Calculated properties

Zr(C2O4)(OH)2 in C2/c, monoclinic was studied in DFT (r2SCAN), where its me* at 9° from [10−1] equals 1.9 m_0, its me* at 29° from [101] equals 3.7 m_0 and its electron mass parallel to the b-axis equals 4.5 m_0.

Within r2SCAN shifted to the HSE06 gap, CoRhTiSe4 in Cm, monoclinic is found to have a theoretical optical absorption onset relative to Eg of 0.16 eV, a threshold energy for direct absorption of 10 per micrometer of 1.06 eV, a direct optical absorption coefficient α at λ = 589 nm of 50 per μm and an ideal solar cell efficiency for a 0.5 μm thick absorber with direct absorption only of 17.8 %.

Within DFT (r2SCAN), Ta3FeB7 in Cmcm, orthorhombic is found to have an enthalpy of formation of -0.61 eV/atom.

VCoRuRh in Pmmm was studied in DFT (r2SCAN), where its absorptive part of the interband relative permittivity at 0.5 eV equals 91, its absorptive part of the interband relative permittivity at 0.75 eV equals 79, its absorptive part of the interband relative permittivity at 1 eV equals 69, its absorptive part of the interband relative permittivity at 1.25 eV equals 69, its absorptive part of the interband relative permittivity at 1.5 eV equals 62 and its absorptive part of the interband relative permittivity at 2 eV equals 50.